Computed values

With BLYP, we obtain for CuAgRhY$_3$Mg$_3$ in P3 a D(E) averaged from about 0.4 eV below to about 0.4 eV above E$_F$ of 0.774 states/eV per atom.

Calculations on Pb substituting for Sn in ZnSnBi2 in I-42d (1 in 8) with r2SCAN yield a D(E) averaged from about 0.4 eV below to about 0.4 eV above E$_F$ of 0.125 states/eV per atom.

Calculations on AlPt$_4$La$_2$Si$_3$ in C222 with HSEsol yield a D(E) averaged from about 0.4 eV below to about 0.4 eV above E$_F$ of 0.429 states/eV per atom.

With HSE03, we obtain for a neutral Mg vacancy (next to 10 Mg and 2 Zn) in ZnMg$_5$ in R32 (supercell of 48 atoms) (remark: doubtful) a D(E) averaged from about 0.4 eV below to about 0.4 eV above E$_F$ of 0.302 states/eV per atom.

With HSE06, we obtain for a neutral Mg-on-In antisite defect (8-fold site) in In$_3$RhMg$_2$ in Pmma (supercell of 24 atoms) a D(E) averaged from about 0.4 eV below to about 0.4 eV above E$_F$ of 0.314 states/eV per atom.

With SCAN+rVV10, we obtain for Ti at the Zr position in ordered Hf$_{0.5}$Zr$_{0.5}$B$_2$ in P6/mmm (substituted fraction x = 1/4) a D(E) averaged from about 0.4 eV below to about 0.4 eV above E$_F$ of 0.098 states/eV per atom.

Calculations on Bi at the Te position (site 1 of 2) in ordered PtS$_{0.75}$Se$_{0.75}$Te$_{0.5}$ in P1 (substituted fraction x = 1/4) with vdW-DF yield a D(E) averaged from about 0.4 eV below to about 0.4 eV above E$_F$ of 0.347 states/eV per atom.

With HSE06+D3(BJ), we obtain for As at the Te position (site 2 of 2) in ordered PtSe$_{1.2}$Te$_{0.8}$ in P$\bar{3}$m1 (substituted fraction x = 1/12) a D(E) averaged from about 0.4 eV below to about 0.4 eV above E$_F$ of 0.244 states/eV per atom.

With r2SCAN, we obtain for a neutral Cu vacancy in Cu$_2$Pt$_9$Cr in P4/mmm (supercell of 48 atoms) a D(E) averaged from about 0.4 eV below to about 0.4 eV above E$_F$ of 0.937 states/eV per atom, a spin polarization near the Fermi level of 17.22 %, a total magnetic moment per cell of 13.82 μ_B and a maximum spin magnetic moment on a single atom of 3.167 μ_B.

Calculations on a neutral Cu-on-Pd antisite defect (12-fold site) in CuPd$_5$As in P4/mmm (supercell of 28 atoms) with r²SCAN-L yield a D(E) averaged from about 0.4 eV below to about 0.4 eV above E$_F$ of 0.537 states/eV per atom.

With r2SCAN, we obtain for Al$_3$PdNb$_2$ in P6$_3$/mmc a D(E) averaged from about 0.4 eV below to about 0.4 eV above E$_F$ of 0.405 states/eV per atom.

With PBEsol, we obtain for a two-dimensional (2D) nanosheet of GaNi$_3$Te$_2$ a D(E) averaged from about 0.4 eV below to about 0.4 eV above E$_F$ of 0.611 states/eV per atom.

Calculations on Sc$_4$CSe$_3$ in Cmmm with rev-vdW-DF2 yield a D(E) averaged from about 0.4 eV below to about 0.4 eV above E$_F$ of 0.373 states/eV per atom.

Calculations on MoNb$_3$ in P4/mmm with SOGGA yield a D(E) averaged from about 0.4 eV below to about 0.4 eV above E$_F$ of 1.087 states/eV per atom.

With r2SCAN, we obtain for CuAu$_6$Pd in P4/mmm a D(E) averaged from about 0.4 eV below to about 0.4 eV above E$_F$ of 0.296 states/eV per atom.

With r2SCAN, we obtain for Co at the Ge position in Y$_5$Ge$_3$ in P6$_3$/mcm (8.33% Co-doped) a D(E) averaged from about 0.4 eV below to about 0.4 eV above E$_F$ of 0.595 states/eV per atom.